First-principles data

[r2SCAN+rVV10] Mg3TeSe2 [Immm, no. 71]: pressure derivative of the average refractive index (dn/dP) = 0.39 10⁻³ per GPa, largest stress-optical coefficient = 7.09 per TPa, largest longitudinal-mode acousto-optic figure of merit = 0.90 10⁻¹⁵ s³/kg, Brillouin figure (n⁷p²/ρv)_max = 23.6 10⁻⁹ m² s/kg
[r2SCAN+rVV10] barium bismuth niobium oxide (Ba2BiNbO6) [C2/m, no. 12]: pressure derivative of the average refractive index (dn/dP) = 0.76 10⁻³ per GPa, largest stress-optical coefficient = 13.36 per TPa, largest longitudinal-mode acousto-optic figure of merit = 0.81 10⁻¹⁵ s³/kg, Brillouin figure (n⁷p²/ρv)_max = 56.0 10⁻⁹ m² s/kg